Simulation summary

Sc5GaN6 (space group C2/m) by DFT-PBE => hole mass (harmonic mean over directions) 0.438 m_e
Mg2SnS4 (space group #62), under uniaxial strain of +1.2% in the [010] direction by DFT (LDA) => hole mass (harmonic mean over directions) 0.895 m_e
Si3GeN4SeO (space group #1), (100) biaxial strain, ε∥ = +1.5%, ε⊥ = 0 by DFT-PBEsol (remark: doubtful) => hole mass (harmonic mean over directions) 3.326 m_e
Cu2GaAlSe4 (space group #82), under uniaxial strain of +1.5% in the [100] direction by DFT-PBEsol => hole mass (harmonic mean over directions) 0.194 m_e, energy relative to the unstrained cell 0.781 meV/atom, uniaxial stress, positive in tension 0.809 GPa
LaLuO3 (space group P3m1) by DFT-PBE => hole mass (harmonic mean over directions) 1.140 m_e
SnSi2O6 (space group #21) by DFT (r2SCAN) (remark: doubtful) => hole mass (harmonic mean over directions) 1.941 m_e
Hf2N2S (space group #194), ε_biax = -3% in the (0001) plane by RPBE => hole mass (harmonic mean over directions) 0.433 m_e
NaScTe2 (space group #140) by DFT-PBEsol => hole mass (harmonic mean over directions) 0.530 m_e
ZnCdSi2O6 (space group #8), ε_biax = -1.5% in the (010) plane by DFT-PBEsol => hole mass (harmonic mean over directions) 0.881 m_e, energy relative to the unstrained cell 6.025 meV/atom, mean in-plane stress, positive in tension -6.472 GPa
HfZrCl8 (space group #3), ε_biax = -0.75% in the (001) plane by DFT (LDA) (remark: doubtful) => hole mass (harmonic mean over directions) 1.821 m_e
TiSiC2 (space group P3m1) by DFT (LDA) (remark: doubtful) => hole mass (harmonic mean over directions) 0.710 m_e
Ga7P4As3 (space group #8) by DFT-PBEsol => hole mass (harmonic mean over directions) 0.154 m_e
YSc2In3N6 (space group C2/m) by DFT-PBEsol (remark: doubtful: the gap is so narrow that the bands may be inverted) => hole mass (harmonic mean over directions) 0.530 m_e
YScTa2O8 (space group #5) by DFT (r2SCAN) => hole mass (harmonic mean over directions) 2.069 m_e
Sc2AlGa2N5 (space group #160) by LAK => hole mass (harmonic mean over directions) 0.776 m_e
LiBiMoO6 (space group #74) by r²SCAN+rVV10 => hole mass (harmonic mean over directions) 3.016 m_e
wurtzite cadmium monosulfide, +6.75% [0001]/[1-100] shear strain by DFT-PBE => hole mass (harmonic mean over directions) 0.340 m_e, energy relative to the unstrained cell 5.558 meV/atom, shear stress 1.005 GPa [experimental value: unstrained CdS (P63mc): hole mass 0.8 m_e (300 K)]
Mg4Ga2O7 (space group #194), pressurized to 4 GPa by DFT-PBEsol => hole mass (harmonic mean over directions) 2.618 m_e
LaNbO4 (space group I41/a), -1% biaxial strain in the (001) plane by DFT-PBE (remark: doubtful) => hole mass (harmonic mean over directions) 2.117 m_e
ditantalum pentoxide (Ta2O5) (space group #59), ε_biax = -0.75% in the (100) plane by rev-vdW-DF2 => hole mass (harmonic mean over directions) 2.106 m_e
Pb6Hg2S3Se5 (space group #6) by DFT-PBEsol => hole mass (harmonic mean over directions) 0.252 m_e
α-gallium sesquioxide by DFT-PBEsol => hole mass (harmonic mean over directions) 1.361 m_e
Al2GaP2As (space group P3m1), -3% biaxial strain in the (10-10) plane by DFT (LDA) => hole mass (harmonic mean over directions) 0.203 m_e
Cd4Mg3ZnTe8 (space group #119), pressurized to 1 GPa by DFT-PBE => hole mass (harmonic mean over directions) 0.253 m_e